Calculated properties

clean (001) surface of GaAs in the c(4×4)α reconstruction, reaction AsH3(g) → AsH2* + H* (dissociative adsorption; AsH2 goes to the Ga atom and H to the As atom) at the two atoms of one dimer (bare Ga and bare As), the dimer is the middle one of its block, 1.28 nm² cell by r2SCAN+rVV10 → transition-state interatomic distance of the As–Ga bond made in the reaction 2.48 Å, transition-state interatomic distance of the H–As bond made in the reaction 1.81 Å, transition-state interatomic distance of the As–H bond broken in the reaction 1.85 Å, minimum possible magnitude of the imaginary frequency at the saddle point 830 cm-1